Calculated properties

At the RPBE//rev-vdW-DF2 level, the reaction Ir(CO)* → Ir* + CO* on Ir(111) precovered with 5.8 CO per nm² (1.03 nm² surface supercell) shows a forward barrier E$_a$,fwd, referenced to the adsorbed reactant of 1.12 eV and an E$_{TS}$(covered) − E$_{TS}$(clean), both relative to the gas phase of 0.87 eV.